Simulation summary

r²SCAN+rVV10 on rev-vdW-DF2 geometries gives an ordered monolayer of the phosphonic acid C4H11O3P (R-PO(OH)2 → RPO3H* + H*, R = butyl, H* on a surface anion) on bare RuO2(110) (3.4 molecules per nm², 2 per cell) (remark: not checked against measurements; r2SCAN+rVV10's magnetism here may be an artefact) a work function of the uncoated surface of 5.62 eV.

optB88-vdW on rev-vdW-DF2 geometries gives an ordered monolayer of the carboxylic acid C7HF5O2 (R-COOH → RCOO* + ½ H2, R = pentafluorophenyl) on pristine (0001) facet of Ru (3.97 molecules per square nanometre, with 2 in the computational cell) (remark: not checked against measurements; noisy by about 0.05 eV) a work function of the uncoated surface of 5.32 eV.

r²SCAN+rVV10 on rev-vdW-DF2 geometries predicts that an ordered monolayer of the phosphonic acid C18H39O3P (R-PO(OH)2 → RPO3H* + ½ H2, R = octadecyl) on pristine (111) facet of Pd (4.36 molecules per square nanometre, with 2 in the computational cell) (remark: not checked against measurements; r2SCAN+rVV10's magnetism here may be an artefact) has a work function of the uncoated surface of 5.34 eV.

BEEF-vdW on rev-vdW-DF2 geometries gives an ordered monolayer of the carboxylic acid C13H23F3O2 (R-COOH → RCOO* + ½ H2, R = 12,12,12-trifluorododecyl) on bare Al(111) (4.84 molecules per nm², 1 per cell) (remark: not checked against measurements) a work function of the uncoated surface of 4.32 eV.

rev-vdW-DF2 gives an ordered monolayer of the amine C6H7N (R-NH2 → RNH2*, R = phenyl) on pristine (111) facet of Ir (5.24 molecules per square nanometre, with 2 in the computational cell) (remark: not checked against measurements) a work function of the uncoated surface of 5.79 eV.